First-principles data

DFT-r2SCAN run on Al0.67Sc0.33N in the flat-layer P6_3/mmc-type hexagonal structure (planarity imposed), 16.7% of cation sites occupied by B, pinned to the wurtzite polymorph's (0001) surface mesh, biaxial in-plane strain of -2%, cation disorder from a single Al24Sc16B8N48 SQS (remark: not checked against measurements) finished: a-axis lattice constant = 3.156 angstrom, c = 4.929 angstrom
r²SCAN+rVV10 run on clean Ru(0001), reaction HfCp2Cl2 → C10H9Cl2Hf* + H* (by C-H scission; HfCp2Cl2 = dichlorobis(cyclopentadienyl)hafnium), A = 1.01 nm² per cell (remark: this method missed its lab check on barriers; a higher saddle may lie on the way; a lower path may exist; other bonds change too) finished: ΔE‡ (from the adsorbed state) = 0.02 eV, transition-state level, with the zero of energy at the separated reactants = -2.10 eV, largest local barrier along the path, from an on-path minimum = 0.18 eV
RPBE//rev-vdW-DF2 run on decomposition of adsorbed Al(CH2CHCH2)Cl2 to adsorbed AlCl2 and adsorbed CH2CHCH2 on Al/Co-terminated CoAl(110) (remark: the saddle has no imaginary mode on a rigid slab; the top lies below the separated reactants or products) finished: barrier height from the adsorbed reactant to the transition state = -0.02 eV, energy of the activated complex relative to the reactant in the gas phase = -1.51 eV
DFT-r2SCAN run on AlN in the flat-layer P6_3/mmc-type hexagonal structure (planarity imposed), 25% of cation sites occupied by Sc, pinned to the wurtzite polymorph's (0001) surface mesh, biaxial in-plane strain of -1%, cation disorder from a single Al36Sc12N48 SQS (remark: not checked against measurements) finished: energy difference from the wurtzite film, E − E_film(wurtzite) = 364.7 meV per formula unit
scalar-relativistic CCSD(T) run on an isolated pair of neutral Cl and Ga atoms, lowest electronic state found, relative to the separate atoms (remark: not checked against measurements) finished: pair interaction energy at an interatomic distance of 1.8 Å = -2.947 eV, pair interaction energy at an interatomic distance of 2 Å = -4.401 eV
transition-state theory on HSE06-D3(BJ)//r²SCAN+rVV10 run on amorphous SiO2 surface bearing 4.1 OH groups per nm², reaction O-H* + MoF6 → O-MoF5* + HF at a full inhibitor layer of (dimethylamino)trimethylsilane (bound by SiMe3(NMe2) + H* → SiC3H9* + C2H7N; 2.8 per nm²), 1.45 nm² surface unit cell, gas-phase pressure of 10 Pa (remark: not checked against measurements; one patch of a glass that a learned potential made; the slab has a lower form; with estimated vibrations) finished: log10 of net reaction events per site per second at 250 °C, disregarding competing reactions = -16.9, log10 of net reaction events per site per second at 400 °C, disregarding competing reactions = -13.0, log10 of net reaction events per site per second at 550 °C, disregarding competing reactions = -10.4
r²SCAN+rVV10 run on 1-dimethylamino-2-propanol adsorbed on bare Cu(111), intact molecule, surface coverage 1.14 nm^-2 finished: net QTAIM charge of the adsorbate = 0.03 e, change in surface work function due to the adsorbate = -1.05 eV
scalar-relativistic PBE0 run on Zr + Hg system (two neutral atoms in free space), lowest state found, impact parameter b = 0, vs. E_cm (remark: not checked against measurements) finished: minimum internuclear distance at a collision energy of 1000 eV = 0.732 angstrom, minimum internuclear distance at a collision energy of 3000 eV = 0.532 angstrom
HSE06 on r²SCAN geometries run on heavily doped InAs (F-43m) with 3.12% substitution of In by Sn ([Sn] = 5.6×10²⁰ cm⁻³), periodically repeated neutral impurity, at the pure host's r2SCAN+rVV10 lattice constants, SOC not included (remark: not checked against measurements) finished: free electrons per dopant = 1, computed band gap E_g of the undoped host = 0.381 eV
r²SCAN+rVV10 run on H2 adsorbate on hydroxylated monoclinic HfO2(-111) with surface densities of 2.3 nm⁻² terminal OH, 2.3 nm⁻² bridging OH and 2.3 nm⁻² H2O, intact molecule, surface coverage 0.76 nm^-2 (remark: not checked against measurements) finished: E_slab+ads − E_slab − E_ads,free = -0.15 eV
r²SCAN+rVV10 run on LaF3(0001), ligand transfer F* + Hhfac → hfac* + HF, which hands hfac to a top La atom (originally bonded to 9 F), surface area of 1.33 nm² per cell finished: length of the O–La bond formed in the reaction, in the product geometry = 2.48 angstrom
transition-state theory on rev-vdW-DF2//r²SCAN+rVV10 run on amorphous Si3N4 surface with 4.3 NH2 nm⁻² and 4.3 NH nm⁻², reaction N-H* + Mo(NtBu)2(NMe2)2 → N-Mo(NtBu)2(NMe2)* + HNMe2 (Mo(NtBu)2(NMe2)2 = bis(tert-butylimido)bis(dimethylamido)molybdenum) at a full inhibitor layer of butanal (bound by butanal → C4H8O*; 0.9 per nm²), 1.16 nm² surface unit cell, gas-phase pressure of 10 Pa (remark: not checked against measurements; its edge-sharing tetrahedra may be unusually reactive; one patch of a glass that a learned potential made; the slab has a lower form; with estimated vibrations) finished: log10 of the reverse rate constant in s⁻¹ at 250 °C = 9.1, log10 of the reactive uptake coefficient at 250 °C = -6.4
PBEsol (partly with r²SCAN force constants) + T-matrix and Boltzmann transport run on 4H-SiC, Si-site Sb (Sb_Si), 4H polytype, Si(h) site, q = +1, no phonon-carrier scattering, defect concentration 1×10²⁰ cm⁻³ (remark: the same calculation in r2SCAN missed its lab check on dopants that give free carriers; the defect's scattering is probably a little low; from a small supercell, whose images affect the defect strongly) finished: average phonon-defect scattering rate at 2 THz due to force-constant changes only = 0.016 ns⁻¹, average phonon-defect scattering rate at 3 THz due to force-constant changes only = 0.11 ns⁻¹, average phonon-defect scattering rate at 4 THz due to force-constant changes only = 0.49 ns⁻¹, average phonon-defect scattering rate at 6 THz due to force-constant changes only = 5.0 ns⁻¹, average phonon-defect scattering rate at 8 THz due to force-constant changes only = 41 ns⁻¹, average phonon-defect scattering rate at 12 THz due to force-constant changes only = 13 ns⁻¹
r²SCAN+rVV10 run on wz-AlN:Mg,Ti with 8.33% Mg and 8.33% Ti as percentages of all cation sites, (0001)-oriented film at +1% biaxial strain, single Al40Mg4Ti4N48 special quasirandom structure finished: effective coordination number of aluminum = 4.0, mean interatomic distance from Al to its bonded neighbors = 1.899 angstrom, effective coordination number of magnesium = 4.0, mean interatomic distance from Mg to its bonded neighbors = 2.055 angstrom, effective coordination number of titanium = 3.9, mean interatomic distance from Ti to its bonded neighbors = 1.931 angstrom
r²SCAN+rVV10//rev-vdW-DF2 run on OH adsorbed on Ir(111) precovered with 11.6 F per nm², 1.03 nm² cell (remark: the same calculation in rev-vdW-DF2 missed its lab check on clean surfaces) finished: reaction energy of formation from gaseous H2O and gaseous H2 = -0.36 eV, adsorption energy relative to that on the clean surface (positive = destabilized) = -0.46 eV
r²SCAN+rVV10 run on tetragonal (P42/nmc) Hf0.5Zr0.5O2 with Gd on 12.5% of the cation sites and compensating vacancies on 3.12% of the O sites, clamped to the polar phase's (111) plane at +2% biaxial strain, in its own lowest orientation, one quasi-random Hf14Zr14Gd4O62 cell (remark: the tetragonal cell is distorted, and is tetragonal only on average) finished: volumetric mass density = 8.085 g/cc, effective infrared-active mode frequency = 200 cm⁻¹